First-principles data

AlCl₃ on Ge(100)-(2×1) bearing a SH–H pair on every dimer in the same-side (non-alternating) arrangement along the row, adsorbed as the whole molecule, 0.78 per square nanometre / ωB97M-V//r2SCAN+rVV10 (remark: not checked against measurements; counts from the monomer, though the vapour can be largely dimers) / adsorption energy (negative if bound) -1.29 eV
MeSH adsorbed on amorphous Si3N4 with 4.3 NH2 and 4.3 NH per nm², adsorbed as the whole molecule, 0.86 per square nanometre / HSE06-D3//r2SCAN+rVV10 (remark: not checked against measurements; one small patch, and a learned potential made the glass; the surface is metastable, as it has a lower form) / adsorption energy (negative if bound) -0.70 eV
SiH₄ adsorption complex on an isolated two-dimensional MoS₂ single layer, adsorbed as the whole molecule, 0.72 per square nanometre / rev-vdW-DF2//r2SCAN+rVV10 (remark: not checked against measurements) / adsorption energy (negative if bound) -0.19 eV
atomic Cl adsorbed on InP(100)-(2×2), ending in P dimers with one H each, coverage 0.72 per nm² / HSE06-D3//r2SCAN+rVV10 (remark: not checked against measurements; the program warned about an electronic state; a self-trapped state could be lower; the gap nearly closes, so it's sensitive to the cell and method) / adsorption energy (negative if bound) -2.06 eV / adsorption energy (against half a free Cl2 molecule) -0.75 eV
SiMe4 adsorbed on α-cristobalite SiO2(101) with 4.9 single silanols per nm², adsorbed as the whole molecule, 0.61 per square nanometre / ωB97M-V//r2SCAN+rVV10 (remark: the same calculation in r2SCAN+rVV10 missed its lab check) / adsorption energy (negative if bound) -0.45 eV
EtOH adsorbed on fluorinated monoclinic HfO2(001), with 7.6 bridging F per nm², adsorbed as the whole molecule, 0.95 per square nanometre / RPA+rSE@PBEsol//r2SCAN+rVV10 (remark: not checked against measurements; one of several forms of this termination; the surface is metastable, as it has a lower form) / adsorption energy (negative if bound) -1.61 eV
AlH₃(N(CH₃)₃) adsorbed on Al-terminated RuAl(100) / rev-vdW-DF2 (remark: this method missed its lab check) / adsorption energy (negative if bound) -2.11 eV / formation energy (against Al(s), CH4(g), NH3(g) and H2(g)) 0.50 eV
BF3 adsorbed on bare θ-TaN(0001), ending in Ta, coverage 1.12 per nm², intact / rev-vdW-DF2 (remark: the same calculation in r2SCAN+rVV10 missed its lab check; the surface is metastable, as it has a lower form) / adsorption energy (negative if bound) -1.24 eV
H₂S/O-terminated TiN(111), O filling the next N layer, one in three O bearing H, adsorbed as the whole molecule, 1.08 per square nanometre / vdW-DF2 (remark: not checked against measurements; an idealized termination) / adsorption energy (negative if bound) -0.42 eV
SiCl4 adsorbed on Si-terminated CoSi2(111) / RPBE//rev-vdW-DF2 (remark: the same calculation in rev-vdW-DF2 missed its lab check) / adsorption energy (negative if bound) 0.22 eV / formation energy (against HCl(g), SiH4(g) and H2(g)) -2.53 eV
HF adsorption complex on an isolated two-dimensional MoSe₂ single layer, adsorbed as the whole molecule, 0.66 per square nanometre / RPBE-D3//r2SCAN+rVV10 (remark: not checked against measurements) / adsorption energy (negative if bound) -0.15 eV
NO adsorbed on a free-standing hexagonal BN monolayer, adsorbed as the whole molecule, 0.74 per square nanometre / RPBE-D3//r2SCAN+rVV10 (remark: not checked against measurements) / adsorption energy (negative if bound) -0.13 eV
SiHMe3 adsorbed on bare amorphous InGaZnO4, adsorbed as the whole molecule, 0.86 per square nanometre / HSE06-D3//r2SCAN+rVV10 (remark: not checked against measurements; one small patch, and a learned potential made the glass; at best metastable, as a reacted form is lower in r2SCAN+rVV10) / adsorption energy (negative if bound) -1.17 eV
CO adsorbed on the clean Mo(110) surface, adsorbed as the whole molecule, 0.89 per square nanometre / RPBE (remark: the same calculation in r2SCAN+rVV10 missed its lab check) / adsorption energy (negative if bound) -1.48 eV
3-hexyne adsorbed on bare Co(0001), adsorbed as the whole molecule, 0.68 per square nanometre / r2SCAN+rVV10 (remark: this method missed its lab check) / adsorption energy (negative if bound) -3.17 eV
HI adsorption complex on Si₀.₅Ge₀.₅(100)-(2x1) at an hydrogen coverage of one atom per dimer atom, adsorbed as the whole molecule, 0.82 per square nanometre / r2SCAN+rVV10 (remark: not checked against measurements; one random arrangement of the alloy) / adsorption energy (negative if bound) -0.19 eV
Br₂ on the Si(100)-(2×1):Cl surface, one Cl on every dimer atom, adsorbed as the whole molecule, 0.85 per square nanometre / HSE06-D3//r2SCAN+rVV10 (remark: not checked against measurements) / adsorption energy (negative if bound) -0.25 eV
ZrCl₄ adsorbed on the clean W(110) surface, adsorbed as the whole molecule, 0.88 per square nanometre / vdW-DF2 (remark: the same calculation in r2SCAN+rVV10 missed its lab check; partly dissociated, with a bond stretched by over 18%) / adsorption energy (negative if bound) -1.68 eV
HCl adsorbed on bare tetragonal SrTiO3(001), SrO-ended, coverage 0.83 per nm², intact / rev-vdW-DF2//r2SCAN+rVV10 (remark: not checked against measurements; the real surface's reconstruction is left out; at best metastable, as a reacted form is lower in r2SCAN+rVV10) / adsorption energy (negative if bound) -0.26 eV
HF adsorbed on the clean Ag(111) surface, adsorbed as the whole molecule, 0.87 per square nanometre / vdW-DF2 (remark: the same calculation in r2SCAN+rVV10 missed its lab check) / adsorption energy (negative if bound) -0.14 eV
Mo(PF₃)₆ adsorbate on the silicon-terminated (110) face of Mo₃Si already covered by 8.9 additional silicon atoms per square nanometer, slab cell with a surface area of 2.03 nm² / rev-vdW-DF2 (remark: this method missed its lab check on clean surfaces) / adsorption energy (negative if bound) -0.57 eV / change in adsorption energy from the clean surface (positive if weaker) -0.09 eV
atomic O adsorbed on hydroxylated wurtzite ZnO(0001), with 5.6 bridging OH per nm², coverage 0.92 per nm² / rev-vdW-DF2//r2SCAN+rVV10 (remark: not checked against measurements; the slab has an unscreened polarization field; a bond of the surface opens) / adsorption energy (negative if bound) -2.75 eV / adsorption energy (against half a free O2 molecule) 0.33 eV
Ir(MeCp)(cod) adsorbed on Ir(111) precovered with 5.6 NH per nm², 1.61 nm² cell, cod: 1,5-cyclooctadiene / optB88-vdW//rev-vdW-DF2 (remark: the same calculation in rev-vdW-DF2 missed its lab check on clean surfaces; the layer has a lower arrangement that the search missed; the search may have missed a lower arrangement of the layer) / adsorption energy (negative if bound) -1.30 eV
CH₂NCCH on the mixed aluminum/cobalt-terminated CoAl (110) surface / optB88-vdW//rev-vdW-DF2 (remark: the same calculation in rev-vdW-DF2 missed its lab check) / adsorption energy (negative if bound) -3.21 eV / formation energy (against CH4(g), NH3(g) and H2(g)) 3.91 eV
SF₄ precursor or reactant on an unpassivated α-Al₂O₃(0001) surface, adsorbed as the whole molecule, 0.73 per square nanometre / r2SCAN+rVV10 (remark: not checked against measurements; partly dissociated, with a bond stretched by over 18%; at best metastable, as a reacted form is lower in r2SCAN+rVV10) / adsorption energy (negative if bound) -1.98 eV
TiCl₄ adsorption on fluorinated rutile-phase SnO₂(110) (4.7 F_t and 4.7 F_br per nm²), adsorbed as the whole molecule, 0.78 per square nanometre / r2SCAN+rVV10 (remark: not checked against measurements; the gap nearly closes, so it's sensitive to the cell and method; depends on the slab's thickness) / adsorption energy (negative if bound) -0.56 eV
Mo(NMe2)4 adsorbed on bare Cu2O(111), adsorbed as the whole molecule, 0.81 per square nanometre / ωB97M-V//r2SCAN+rVV10 (remark: not checked against measurements; partly dissociated, with a bond stretched by over 18%) / adsorption energy (negative if bound) -3.41 eV
MoCl₅ adsorbed on the clean RuO₂(110) surface, adsorbed as the whole molecule, 0.85 per square nanometre / r2SCAN+rVV10 (remark: this method missed its lab check; the slab's magnetism is unchecked; the slab's magnetism is probably much exaggerated; at best metastable, as a reacted form is lower in r2SCAN+rVV10) / adsorption energy (negative if bound) -2.34 eV
CH₃Cl on the Si/Ti-terminated C54 TiSi₂(131) surface (a < b < c setting) / optB88-vdW//rev-vdW-DF2 (remark: the same calculation in rev-vdW-DF2 missed its lab check) / adsorption energy (negative if bound) -0.98 eV / formation energy (against CH4(g), HCl(g) and H2(g)) -0.15 eV
Cl adatom on clean Ta(110), adsorbate density 0.81 nm^-2 / r2SCAN+rVV10 (remark: this method missed its lab check) / adsorption energy (negative if bound) -5.07 eV / adsorption energy (against half a free Cl2 molecule) -3.76 eV
CH₂CCHCCH on the mixed aluminum/nickel-terminated NiAl (110) surface / optB88-vdW//rev-vdW-DF2 (remark: the same calculation in rev-vdW-DF2 missed its lab check) / adsorption energy (negative if bound) -2.79 eV / formation energy (against CH4(g) and H2(g)) 6.44 eV
SiH3(NiPr2) adsorbed on bare β-Ga2O3(010), coverage 0.73 per nm², intact / RPBE-D3//r2SCAN+rVV10 (remark: not checked against measurements; partly dissociated, with a bond stretched by over 18%; the surface is metastable, as it has a lower form; at best metastable, as a reacted form is lower in r2SCAN+rVV10) / adsorption energy (negative if bound) -1.33 eV